{"compound": "Sr3Al2P4", "space_group": "C2/c, monoclinic", "system": "germanium atom occupying a phosphorus lattice site (Ge_P) (site 1 of 2), 1-in-16 replacement", "method": "r2SCAN+D3(BJ)-ATM", "M_tot per cell [Bohr magnetons]": 1, "max. atomic spin moment ms [Bohr magnetons]": 0.261}
{"compound": "ordered Ga0.75Al0.25Sb", "space_group": "Pm, monoclinic", "system": "indium atom occupying an aluminum lattice site (In_Al), 1-in-4 replacement", "method": "vdW-DF-cx", "remark": "doubtful: it includes the strain energy of another functional's geometry", "substitution energy [eV]": 0.25}
{"compound": "RuRhNiAl3", "space_group": "P4mm, tetragonal", "method": "PET-OMat-S (machine-learned potential)", "single-crystal elastic constant C44 [GPa]": 105.8, "ν_VRH": 0.261}
{"compound": "Rh6CoPt2", "space_group": "C2/m, monoclinic", "system": "(100) facet, 21.6 Å slab", "method": "DFT-r2SCAN", "calculated energy band gap [eV]": 0.00}
{"compound": "HfMoSi", "space_group": "P-62m, hexagonal", "system": "(10-10) facet, 18.2 Å slab", "method": "HSEsol", "remark": "doubtful: it includes the strain energy of another functional's geometry", "surface formation energy [J m-2]": 2.68}
{"compound": "BePbZn6S8", "space_group": "Cm, monoclinic", "system": "neutral beryllium-on-zinc antisite (Be_Zn) (site 3 of 6), 32 atoms per supercell, pure elements as reference", "method": "DFT-HSE06", "defect formation enthalpy ΔHf [eV]": -0.13}
{"compound": "LiCrSe2", "system": "(11-20) thin film, roughly 7 Å in thickness, corresponding to a {110} face of the cubic parent", "method": "DFT-HSE06", "max. atomic spin moment ms [Bohr magnetons]": 3.143}
{"compound": "TaNb11", "space_group": "Immm, orthorhombic", "system": "(001) facet, 4.9 Å slab", "method": "vdW-DF2", "WF [eV]": 3.99}
{"compound": "PtPdTe3S", "space_group": "P3m1", "method": "r2SCAN+D3(BJ)", "lattice constant a [Å]": 3.948, "cell parameter along the c axis [Å]": 10.01, "volumetric mass density [g/cm³]": 8.808, "average nearest-neighbor distance ⟨dNN⟩ [Å]": 2.628, "mean layer spacing [Å]": 10.01}
{"compound": "ordered Ga0.5Al0.5Sb", "space_group": "Pca2_1, orthorhombic", "system": "(110) facet, 10.6 Å slab", "method": "DFT-r2SCAN", "conduction band minimum below the vacuum level [eV]": 4.13}
{"compound": "Ba2Mg6Sn3", "space_group": "P31m, trigonal", "system": "calcium atom occupying a magnesium lattice site (Ca_Mg) (7-fold site), 1-in-18 replacement", "method": "DFT-r2SCAN", "electronic DOS in a window of about ±0.4 eV centered on the Fermi energy [states/eV per atom]": 0.346}
{"compound": "KUF6", "space_group": "R-3, rhombohedral", "method": "PBEsol+SOC", "magnetic moment per atom [μ_B/atom]": 0.10}
{"compound": "beta-mercury tetraborate", "system": "aluminum atom occupying a boron lattice site (Al_B) (site 2 of 2), 1-in-16 replacement", "method": "HSE12s", "remark": "doubtful", "calculated largest energy gap near the Fermi level [eV]": 3.781}
{"compound": "K2RuCl4Br2", "space_group": "I4/mmm, tetragonal", "method": "DFT (LDA)", "magnetic moment per atom [μ_B/atom]": 0.22}
{"compound": "Y3CuZn2", "space_group": "P4/mmm, tetragonal", "system": "(101) facet, 9.9 Å slab", "method": "PET-OMAD-S (machine-learned potential)", "surface formation energy [J m-2]": 1.23}
{"compound": "BaGe7P12", "space_group": "R-3, rhombohedral", "method": "PET-OMat-S (machine-learned potential)", "bulk elastic modulus [GPa]": 40}